unsupported ($\bar{1}$11) nanosheet comprising 2 cationic layers of m-Hf$_{0.5}$Zr$_{0.5}$O$_{2}$ (P21/c), Hf planes alternating with Zr planes, H$_{2}$O coverage: 4 per 44 Å² cell on each face by one-shot HSE06 on r²SCAN+rVV10 orbitals and geometries (remark: the same calculation in r2SCAN+rVV10 missed its lab check) -> surface energy σ (mean of both faces, relative to the crystal and free H2O at 0 K) -0.30 J/m², total-energy change on adsorption per H$_{2}$O added to the pristine slab (negative if stabilizing) -0.926 eV
the gas-phase reaction Mg(nPr)Cl → MgCl + nPr by r²SCAN-D4//PBE0-D3(BJ) (remark: not checked against measurements) -> bond strength as the dissociation enthalpy at T = 298 K 214.5 kJ mol⁻¹
SiO$_{2}$/Si(001) (model 3), Si vacancy (charge -2; 8.8 Å into the Si from the interface; nearest its centre are Si at 1.0 Å, Si at 2.1 Å and Si at 2.1 Å) in a stack by PBEsol on HSE06 geometries (remark: atoms' shifts narrowly missed their lab check; one small model of the interface; the carrier is trapped on other atoms nearby) -> defect-induced initial-state ΔE$_{B}$(Si 2p) for one atom at a distance of 3.6 Å from the defect center -0.36 eV, initial-state Si 2p BE shift due to the defect for the atom with the 3rd highest of 3 distinct values 3.7 Å from its center -0.93 eV, defect-induced Si 2p core-level binding energy shift (initial-state approximation, single atom at 3.7 Å from the defect centre, 2nd highest in value of 3 groups there) -0.39 eV, defect-induced chemical shift of the silicon 2p binding energy (initial state, one atom, highest value among 3 environments at 3.7 Å from the defect centre) -0.33 eV, defect-induced Si 2p XPS binding energy shift in the initial-state approximation, averaged over 4 atoms located 3.8 Å from the center of the defect -0.61 eV, defect-induced Si 2p XPS binding energy shift in the initial-state approximation, averaged over 2 atoms located 3.9 Å from the center of the defect -0.61 eV
diffusion of the interstitial O along the Σ3 (112)[1-10] symmetric tilt grain boundary in CsCl-type IrAl by r2SCAN (remark: not checked against measurements) -> segregation energy referenced to the identical defect in bulk IrAl (negative values favor segregation) -2.06 eV
gas-phase dissociative ionization e⁻ + Sb(OMe) → Sb⁺ + OCH3 + 2 e⁻ by ωB97M-V//ωB97X-D3(BJ) (remark: not checked against measurements; an atom's spin-orbit lowering may be too small) -> thermodynamic threshold energy at 0 K 11.04 eV
the reaction cyclo[CCCH2CH2CCHCHCH2]* + O* → cyclo[CCCH2CHCCHCHCH2]* + OH* on Rh(211) by r²SCAN+rVV10//rev-vdW-DF2 (remark: the same calculation in rev-vdW-DF2 missed its lab check; the slab's lower magnetic state isn't used) -> activation barrier from reactants adsorbed at infinite separation 1.32 eV
Σ31 (651)[-111] symmetric tilt grain boundary in bcc Ta by PBEsol+SOC + Landauer transport (remark: the same calculation in r2SCAN missed its lab check; may depend on the cell's size) -> RA 0.505 fΩ m², average electron reflection coefficient 46.9 %, Landauer conductance per unit area 0.9294 ×10¹⁵ S/m²
the gas-phase addition MoO2Cl2 + Si2H6 → MoO(SiH3O)(SiH3)Cl2 by ωB97M-V//ωB97X-D3(BJ) -> Eckart-barrier tunneling enhancement factor at the highest saddle point at 100 °C 1, Eckart-barrier tunneling enhancement factor at the highest saddle point at 200 °C 1, Eckart-barrier tunneling enhancement factor at the highest saddle point at 300 °C 1, Eckart-barrier tunneling enhancement factor at the highest saddle point at 400 °C 1
LiNbO3 (space group R3c), LiNbO3-type structure, in tension along [2-1-13], other stresses relaxed by HSE06 on r²SCAN geometries (remark: on a coarse k-mesh that may miss the band edges) -> bandgap at the r2SCAN peak stress 4.75 eV
pristine TiN(100), reaction TiCl4 → TiCl3* + Cl* at a full inhibitor layer of acetic acid (bound by AcOH → C2H3O2* + ½ H2; 5.6 per nm²), less one molecule per cell,, slab cell with a surface area of 1.78 nm² by r²SCAN+rVV10 (remark: not checked against measurements; from a constrained structure, not a true saddle) -> apparent activation energy relative to the separated reactants -1.48 eV, reaction barrier from the adsorbed state 0.45 eV, increase in TS energy caused by the inhibitor, relative to the uninhibited surface, each at its best site 1.64 eV
a (001) superlattice of perovskite SrTiO3 and BaTiO3, 3 and 1 cation planes in turn, stress-free, space group Cm, pseudocubic axes a ≤ b, single domain at 0 K and fixed strain by r²SCAN+rVV10 with PBEsol's Born charges and ε∞ (remark: this method missed its lab check; seems to include a switch that may be irreversible; the cell is polar, so this may be a frozen ferroelectric's response; its symmetry isn't settled; omits the quantum motion that keeps real SrTiO3 non-polar) -> relative permittivity perpendicular to the layers, evaluated between ±1 MV/cm 268, polarization induced by 1 MV/cm (normal to the layers, in the stiffer sense) 7.93 μC/cm², energy density stored at 1 MV/cm (normal to the layers, in the stiffer sense) 3.47 J/cm³, polarization induced by 1 MV/cm (normal to the layers, in the softer sense) 39.43 μC/cm², energy density stored at 1 MV/cm (normal to the layers, in the softer sense) 3.70 J/cm³
gaseous Ti(NHMe)(OMe)3⁻, doublet, anion of: trimethoxo(methylamido)titanium by ωB97X-D3(BJ) -> Hirshfeld partial charge on titanium 0.45 e, Hirshfeld charge on the methylamido ligand -0.33 e, algebraically smallest sum of Hirshfeld atomic charges over one CH₃O ligand -0.39 e, highest Hirshfeld charge on a methoxy ligand -0.37 e, integrated spin density on the Ti atom (Hirshfeld partitioning) 0.89, Hirshfeld spin population on the methylamido ligand 0.04
pristine NiAl(110), S atom (bonded to 2 Ni and 2 Al of the surface) of adsorbed atomic S, surface coverage 1.08 nm⁻² by PBEsol ΔSCF on r²SCAN+rVV10 geometries (remark: its lab check passed, but had no case like this) -> Fermi-referenced S 2p3/2 XPS binding energy calibrated to a single measured peak 161.63 eV
sodium–argon neutral-atom pair in isolation, most stable electronic state found, plus sign indicates excess positive charge on the Ar side by scalar-relativistic r²SCAN -> μ at 0.4 Å separation -0.43 D, μ at 0.45 Å separation 0.83 D, μ at 0.5 Å separation -0.30 D, μ at 0.6 Å separation 0.55 D, μ at 0.7 Å separation 1.10 D, μ at 0.8 Å separation 1.76 D
B diffusion toward the bulk at the Si-terminated TaSi$_{2}$(10$\bar{1}$2) surface, 1.0 B atoms per nm², from the lowest-energy adsorption site to the lowest-energy subsurface site at depth ≤ 2.15 Å by rev-vdW-DF2 + harmonic transition-state theory (remark: not checked against measurements) -> log₁₀ k (T = 200 °C, k in s⁻¹) -0.8, log₁₀ k (T = 300 °C, k in s⁻¹) 1.6, log₁₀ k (T = 400 °C, k in s⁻¹) 3.4
m-HfO$_{2}$, oxygen divacancy (V$_\text{O}$–V$_\text{O}$), charge state 0, at the O site coordinated by 4 Hf at 2.14–2.25 Å by r2SCAN (remark: the vacancy's electrons may be shared out unevenly) -> mean Bader charge on 2 O atoms at 3.6 Å from the defect centre -1.30 e, mean Bader charge on 2 O atoms at 3.8 Å from the defect centre -1.37 e
gaseous SnH3Et, name: ethyltrihydridotin by ωB97M-V without VV10//ωB97X-D3(BJ) -> dipole moment 0.92 D
polar orthorhombic (Pca21) Hf$_{0.5}$Zr$_{0.5}$O$_{2}$ with Ni on 9.38% of the cation sites and compensating vacancies on 4.69% of the O sites, stress-free, Zr$_{15}$Hf$_{14}$Ni$_{3}$O$_{61}$ SQS supercell, one configuration by r2SCAN (remark: not checked against measurements) -> ⟨ε$_{∞}$⟩ 4.83
TiC (311) surface (space group Fm$\bar{3}$m, no. 225), 15.7 Å slab, cut between atomic planes 0.65 Å apart, with C outermost on one side and Ti on the other, reconstructed in a cell of 5.30 × 6.12 Å at 107° by r2SCAN (remark: may depend on the slab's thickness; r2SCAN probably overstates the clean faces' magnetism) -> vacuum work function (on the side cut with C outermost) 3.99 eV, vacuum work function (on the side cut with Ti outermost) 3.27 eV
reaction Mo((CH3)3CN)2(N(CH3)2)2* → Mo((CH3)3CN)2(CH3NCH2)(N(CH3)2)* + H* on Mo(110) precovered with 1.7 N(CH3)2 per nm², lateral cell area: 1.75 nm² by RPBE//rev-vdW-DF2 (remark: the reactant is unbound in this method, so this means little) -> forward activation barrier from the adsorbed reactant 0.87 eV
amorphous indium gallium zinc oxide with an atomic ratio of In:Ga:Zn = 2:1:2, O atom (bonded to 2 In, 1 Ga and 1 Zn; 3.04 Å from the defect) at an O vacancy (charge 0; the missing O was bonded to 3 In and 1 Ga; nearest metals Ga at 1.6 Å, In at 1.9 Å, In at 2.4 Å, In at 2.4 Å and Ga at 3.5 Å) by r2SCAN (remark: not checked against measurements; a learned potential made the glass; with the core hole its sign may differ) -> initial-state contribution to the O 1s binding energy shift from the average over O atoms in the defect-free film -0.07 eV, defect-induced initial-state shift in the O 1s binding energy of the same atom -0.02 eV
BH$_{2}$N(C(CH$_{3}$)(NCH$_{3}$))(CH$_{3}$) adsorbed on the Ru(0001) surface by optB88-vdW//rev-vdW-DF2 (remark: the same calculation in rev-vdW-DF2 missed its lab check) -> adsorption energy, with more negative values meaning stronger binding -3.26 eV, formation energy with BH$_{3}$(g), NH$_{3}$(g), CH$_{4}$(g) and H$_{2}$(g) as reference species -0.17 eV
gas-phase reaction PCl2(OH) → PCl2 + OH by CCSD(T)//PBE0-D3(BJ) (remark: not checked against measurements) -> bond strength as the dissociation enthalpy at T = 298 K 402.5 kJ mol⁻¹
otherwise H-covered Si(001)-2×1, reaction SiH3* → SiH* + H2(g) (elimination from an adsorbed fragment; the group's H leaves with one of its own H atoms) at the two atoms of one dimer (Ge-SiH3 and Ge-H), 2.36 nm² cell by HSE06-D3(BJ)//r²SCAN+rVV10 (remark: not checked against measurements; other bonds change too) -> reaction energy to the separated products 1.97 eV, energy change of reaction up to the adsorbed products 1.88 eV, product desorption energy 0.09 eV
the gas-phase reaction Si(NMe2)3(StBu) → Si(NMe2)3 + StBu by CCSD(T)//PBE0-D3(BJ) (remark: not checked against measurements) -> bond strength as the dissociation enthalpy at T = 298 K 377.7 kJ mol⁻¹
porous organosilicate glass (SiCOH) with two methyl groups to three Si (modelled as Si27C18O45H54), one Ne atom, at one cell's bottleneck, centred 2.69 Å from the nearest atom of the undisturbed glass, closest contact Ne to H 2.71 Å by rev-vdW-DF2 on r²SCAN+rVV10 geometries (remark: not checked against measurements; the glass is a bond-switching model; a lower path may be missing; the top is approximate, as no saddle converged) -> permeation activation energy E$_{P}$ (maximum along the most favorable pathway through the glass, measured from the free gas) -0.04 eV, diffusion barrier (highest point on the lowest-barrier path through the glass, relative to the lowest-energy site) 0.05 eV
amorphous In-Zn oxide (In:Zn = 5:1), Zn atom (bonded to 4 O; 2.86 Å from the defect) at an O vacancy holding two H (charge 0; as two H on metals; the missing O was bonded to 4 In and 1 Zn; nearest metals Zn at 1.7 Å, In at 2.4 Å, In at 2.6 Å, In at 2.7 Å and In at 2.7 Å) by HSE06 on r²SCAN geometries (remark: such values missed their lab check; a learned potential made the glass) -> nuclear quadrupole coupling constant C_Q of ⁶⁷Zn -22.1 MHz
an O vacancy with added H near the interface of amorphous Al2O3 on amorphous InGa3Zn2O8, 0.3 Å into the amorphous InGa3Zn2O8 from interface 1 by TASK (remark: one site in one model; shallow levels aren't counted; the passivant doesn't stay bonded at the defect; includes a wider rearrangement of the stack; its depth differs with its charge) -> equilibrium trap charge state with E$_{F}$ at E$_{v}$ of a-InGa$_{3}$Zn$_{2}$O$_{8}$ 3 e, q(E$_{F}$ = E$_{CBM}$), a-InGa$_{3}$Zn$_{2}$O$_{8}$ 1 e
gas-phase reaction SiH3OC(CF3)(CHC(CF3)(O)) → Hhfac + SiH2, Hhfac: hexafluoroacetylacetone (enol) by PBE0-D3(BJ) (remark: not checked against measurements) -> reaction enthalpy at 298 K 275.8 kJ mol⁻¹, ΔS$_{rxn}$ (298 K, 1 bar) 156 J/(mol K)
gaseous dichlorosilane (SiH2Cl2), Si atom (bonded to 2 H and 2 Cl), isolated gas-phase molecule by r²SCAN ΔSCF on r²SCAN+rVV10 geometries -> Si 2p3/2 core ionization energy (vacuum-level reference, calibrated using one measured peak) 108.85 eV, Si 2p3/2 XPS peak shift in binding energy, referenced to Si with 4 bonded H neighbours in SiH$_{4}$ vapour 1.75 eV, ΔBE_initial(Si 2p3/2) vs. Si bonded to 4 H in SiH$_{4}$(g) 2.07 eV, final-state relaxation contribution to the Si 2p3/2 chemical shift from silicon bonded to 4 hydrogen atoms in the free SiH$_{4}$ molecule -0.32 eV
Cu2O(100) with 5.6 bridging OH per nm² (a model of copper's native oxide), reaction O-H* + Mo(cht)(CO)3 → O-Mo(CO)3(cht·H)* (Mo(cht)(CO)3 = tricarbonyl(cycloheptatriene)molybdenum), 1.43 nm² cell, gas at 10 Pa by transition-state theory on r²SCAN+rVV10 (remark: this method missed its lab check on sticking probabilities; a higher saddle may lie on the way; the product can fall back, so it assumes a further step that takes 1 s; with estimated vibrations) -> log₁₀ of the net reaction rate per surface site (s⁻¹) at 150 °C, side reactions ignored -6.1, log₁₀ of the net reaction rate per surface site (s⁻¹) at 250 °C, side reactions ignored -7.9, log₁₀ of the net reaction rate per surface site (s⁻¹) at 350 °C, side reactions ignored -9.1, log₁₀ of the net reaction rate per surface site (s⁻¹) at 450 °C, side reactions ignored -9.9
θ-TaN(0001), with a full layer of NH in the places of the next N, reaction N-H* + HfCl4 → N-HfCl3* + HCl, 0.89 nm² supercell, gas pressure 10 Pa by transition-state theory on optB88-vdW//r²SCAN+rVV10 (remark: r2SCAN+rVV10 missed its lab check on sticking probabilities; its electronic state is in doubt) -> Arrhenius activation energy of the reaction from the adsorbed state at 250 °C 0.34 eV, base-10 logarithm of the unimolecular rate constant from the adsorbed state in s⁻¹ at 250 °C 9.8, log10 of the backward rate constant (s⁻¹) at 250 °C 6.5, log10 γ (γ = reaction probability per collision) at 250 °C 0.0